As incorporated on the S sublattice (As_S) (site 2 of 2) in TiSn4S2Se8 (space group P3m1) (substitution level 1/6) was studied in HSE06+D3(BJ), where its theoretical widest gap near the Fermi level equals 0.267 eV and its theoretical gap between filled and empty levels equals 0.000 eV.

A (1 0 1)-oriented surface of tetragonal yttrium niobate (space group I41/a) (9.3 Å thick film) was studied in r²SCAN (remark: doubtful: the cells may differ in a second way, such as a distortion that only some of them made, so their differences needn't come from the stated change), where its theoretical band gap equals 4.05 eV. When bulk YNbO4 (C2/c) is measured, the optical gap is 4.4 eV (luminescence excitation spectrum).

Hf6Sb2As (space group P-62m) was studied in r²SCAN, where its lattice constant a equals 7.513 Å, its lattice constant c equals 3.839 Å, its density equals 12.29 g/cm³, its mean distance to the nearest neighbour equals 2.810 Å and its shortest distance between two atoms equals 2.669 Å.

Within GGA-PBEsol, a neutral vacancy on the Au sublattice (V_Au) (site 1 of 3) in barium gold zinc germanide (Ba2Au4ZnGe3) (space group P-4m2) (30-atom simulation cell, with respect to the elemental phases) is found to have a formation energy of 0.89 eV.

Within DFT-LDA, Pt2SeS (space group P4/mmm) is found to have a density of states within about 0.4 eV of the Fermi level of 0.511 states/eV per atom.

scandium tantalate (space group P2/m) was studied in GGA-PBEsol, where its theoretical band gap equals 3.50 eV.

Si incorporated on the Ga sublattice (Si_Ga) (site 1 of 2) in Mn-Ru-Fe-Ga compound MnRu4FeGa2 (space group P4/mmm) (substitution level 1/8) was studied in r²SCAN, where its density of states within about 0.4 eV of the Fermi level equals 0.607 states/eV per atom, its net spin moment of the cell equals 22.39 μB and its largest spin moment on one atom equals 3.174 μB.

Within optB88-vdW, Re incorporated on the W sublattice (Re_W) in ditungsten boride (space group I4/mcm) (substitution level 1/16) is found to have a density of states within about 0.4 eV of the Fermi level of 0.554 states/eV per atom.